First-principles data

[r2SCAN-D4//PBE0-D3(BJ)] gas-phase reaction Ta(NEt)Et3 → Ta(NEt)Et2 + Et: enthalpy of bond dissociation at 298 K = 284.1 kJ/mol
[ωB97M-V//PBE0-D3(BJ)] gas-phase reaction Ca(tfac)2 → Ca(tfac) + tfac, tfac: trifluoroacetylacetonato (remark: not checked against measurements): enthalpy of bond dissociation at 298 K = 538.0 kJ/mol, Δ_rG (298 K, 1 bar) = 478 kJ/mol, Δ_rG (500 K, 1 bar) = 434 kJ/mol, Δ_rG (700 K, 1 bar) = 390 kJ/mol